{"formula": "Ni4Mg4Y3", "sg": "Immm", "xc": "r²SCAN", "spectral width of the hyperbolic regime [eV]": 0.00, "average interband dielectric loss factor ε″ over the 800–2500 nm band": 48}
{"formula": "Ga2Rh3Sc", "sg": "P-3m1", "xc": "r²SCAN", "reflectance (λ = 450 nm) [%]": 43, "reflectance (λ = 550 nm) [%]": 47, "reflectance (λ = 633 nm) [%]": 48, "reflectance (λ = 650 nm) [%]": 49}
{"formula": "AlW5Ta6", "sg": "Immm", "xc": "r²SCAN", "absorptive part of the interband relative permittivity at 0.5 eV": 73, "absorptive part of the interband relative permittivity at 0.75 eV": 50, "absorptive part of the interband relative permittivity at 1 eV": 38, "absorptive part of the interband relative permittivity at 1.25 eV": 37, "absorptive part of the interband relative permittivity at 1.5 eV": 34, "absorptive part of the interband relative permittivity at 2 eV": 26}
{"formula": "BaKPS4", "sg": "Pnma", "xc": "r²SCAN", "r2SCAN E_g w/o SOC [eV]": 2.61}
{"formula": "SnCu2Ba", "sg": "R-3m", "xc": "r²SCAN", "intraband plasma frequency [eV]": 4.18, "Fermi velocity v_F (rms) [×10⁵ m/s]": 7.11, "product of resistivity and mean free path [×10⁻¹⁶ Ω m²]": 21.2, "minimum unscreened plasma frequency [eV]": 2.52, "maximum plasma frequency [eV]": 4.80, "ρλ along the most favorable axis [×10⁻¹⁶ Ω m²]": 16.9}
{"formula": "Sn3Ca2", "sg": "Cmce", "xc": "r²SCAN", "Fermi-level density of states g(E_F) in the presence of SOC [per eV per atom]": 0.43}
{"formula": "IrFeMnSi", "sg": "F-43m", "xc": "r²SCAN", "C_abs/V of a small sphere in water (400–700 nm) [μm²/μm³]": 10, "C_abs/V of a small sphere in water (700–1350 nm) [μm²/μm³]": 5.3}
{"formula": "Tl2BaIrO6", "sg": "Pmn21", "xc": "r²SCAN", "g(E_F) [per eV per atom]": 0.20}